Computed values

Within PBEsol, a (100)-oriented Pt2Ni surface [I4/mmm, No. 139] (5.4 Å slab) is found to have a net moment of 0.44 μB/atom. RbK2OCl [P4/mbm, No. 127] was studied in HSE06, where its bulk modulus equals 20 GPa. Within r2SCAN, neutral interstitial H (H_i) in BaIrRhB2 [I-4m2, No. 119] (25-atom supercell, elemental reference states) is found to have a defect formation energy of -0.59 eV. Mo3W5Cr [Imm2, No. 44] was studied in HSE06, where its energy of formation equals 0.14 eV/atom.